Computed values

| crystal | space group | case | method | remark | result |
|---|---|---|---|---|---|
| transition state of the gas-phase reaction Hf(MeCp)2(CH3)2 + HOSiH2OSiH2OH → Hf(OSiH2OSiH2OH)(MeCp)(CH3)2 + MeCpH | - | singlet path, step 1 of 2; path: direct proton transfer from the second OH; second reactant: a molecular model of a pair of neighbouring silanols; surface modeled: silica; MeCpH: 1-methylcyclopentadiene | ωB97X-D3(BJ) | - | scissile Hf–C bond distance 2.72 Å; Hf-C MBO (bond broken on reaction) 0.75; H-O distance (shorter bond that the reaction breaks) 0.97 Å; H-O Mayer bond order (shorter bond that the reaction breaks) 0.86; H-O distance (longer bond that the reaction breaks) 1.30 Å; H-O Mayer bond order (longer bond that the reaction breaks) 0.30 |
| aqueous-phase reaction of Ga(OH)2(OGa(OH)2(H2O))(H2O) with HF to give GaF(OH)2(H2O) and Ga(OH)3(H2O) | - | undissociated molecules at 1 mol/L in pure water, no explicit solvent | PBE0-D3(BJ)/SMD//B3LYP-D4 | checked against only a few measurements; the continuum hydrates HF too weakly | Gibbs free energy change for the reaction at 25 °C 2.7 kJ mol⁻¹ |
| β-Si3N4(0001) with a mixed termination of 6.0 NH2 nm⁻² and 6.0 NH nm⁻² | - | etch step (*N)SiF3 + H2(g) → *NH + SiHF3(g) (H2 breaking the last Si-N back bond; once the site has reacted with 2 HF; the site also has a dative bond), 1.50 nm² cell | r2SCAN+rVV10 | the reference surface relaxed to a lower form | Si-H distance at the transition state (a bond that the reaction forms) 1.72 Å; N-H distance at the transition state (a bond that the reaction forms) 1.41 Å; TS bond distance of the H–H bond cleaved in the reaction 0.96 Å; scissile Si–N bond length in the transition structure 2.03 Å; lower limit on the imaginary-mode frequency ν_i at the saddle point 1076 cm⁻¹ |
| one vanadium atom on an unsupported, defect-free monolayer of InSe | - | - | RPBE on r2SCAN+rVV10 geometries | the same calculation in r2SCAN+rVV10 missed its lab check; the highest hop lies on one face, not in the crossing | saddle-point energy for passing through, measured from the free-atom limit -1.10 eV |
| W | Im-3m | silicon diffusion by exchange with a vacancy, on W's site, paired with a vacancy of W | r2SCAN | - | Bader charge of Si in the lowest-energy configuration -0.39 e; Si magnetic moment in the lowest-energy configuration 0.0 μB; ΔV_rel (ground state) -8.2 Å^3; shortest Si-W distance in the lowest-energy state 2.69 Å |
| clean (100) surface of TiN | - | reaction Mo(NtBu)2(NMe2)2 → Mo(NtBu)2(NMe2)* + NMe2* (Mo(NtBu)2(NMe2)2 = bis(tert-butylimido)bis(dimethylamido)molybdenum) at a full inhibitor layer of butanal (bound by butanal → C4H7O* + ½ H2; 5.6 per nm²), less one molecule per cell,, 1.78 nm² cell, gas at 10 Pa | transition-state theory on optB88-vdW//r2SCAN+rVV10 | not checked against measurements; an unconfirmed saddle; with estimated vibrations | log10 of the surface reaction rate constant relative to the adsorbed state, k in s⁻¹, T = 250 °C -13.2 |
| Re | P63/mmc | I1 stacking fault on (0001), under 2% compressive biaxial strain in the plane | r2SCAN | not checked against measurements | fault energy per unit area 66.1 mJ/m² |
| α-cristobalite SiO2(101) with a single-silanol density of 4.9 nm⁻² | - | band of the Hf-O stretch of OH bonded to Hf (mixed with the motion of the slab's own bonds; the highest in wavenumber of 3 such; one mode per cell) at the reacting site before the step Hf-O-H* + HfCl4 → Hf-O-HfCl3* + HCl (earlier: HfCl4 binds at O-H and loses Cl as HCl, then H2O replaces the grafted group's Cl with OH, releasing HCl (three times)), 1.6 nm² cell | r2SCAN+rVV10 | - | average length of the stretching bonds 1.916 Å; longitudinal interatomic force constant (Cartesian IFC) of the bond 25.2 eV/Å² |
| AlCl3 on a chlorinated rutile TiO2(110) slab with 2.6 terminal and 2.6 bridging Cl per square nanometre | - | coverage 0.87 per nm², intact | RPA@PBEsol//r2SCAN+rVV10 | not checked against measurements; depends on the slab's thickness; counts from the monomer, though the vapour can be largely dimers | E_ads (negative for stable adsorption) -1.48 eV |
| *CH3C(CH2)CH2 → *CH3C(CH)CH2 + *H on the Al/Ni-terminated NiAl(110) facet | - | - | r2SCAN+rVV10//rev-vdW-DF2 | not checked against measurements | energy change of the surface reaction, each species adsorbed on its own -0.18 eV |
| short-circuited WN(0001)/Al0.67Sc0.33N(0001)/WN(0001) capacitor with a wurtzite film and W-terminated electrodes | - | 8 cation planes thick, ordered alloy with zigzag chains of the rarer cation, NiAs-type WN strained to fit the film, abrupt single-domain model | LDA on r2SCAN+rVV10 geometries | the same calculation in r2SCAN+rVV10 missed its lab check; includes any change in the interface's bonding | Φ_n(P away from electrode) − Φ_n(P toward electrode) -0.82 eV |
| A-La2O3 | - | Na_i migration, path: the lowest for long-range travel within one plane, charge +1 | r2SCAN | not checked against measurements | migration barrier E_m 1.62 eV; activation volume for migration (positive when the barrier increases with pressure) 16.3 Å^3; rate of change of the diffusion barrier with equibiaxial tensile strain in the (001) plane 110 meV/%; smallest signed change in migration barrier per unit tensile strain over all orientations, uniaxial stress along [100] -9 meV/%; maximum strain derivative of the migration barrier over orientations, uniaxial stress along [100] (tensile strain positive) 36 meV/% |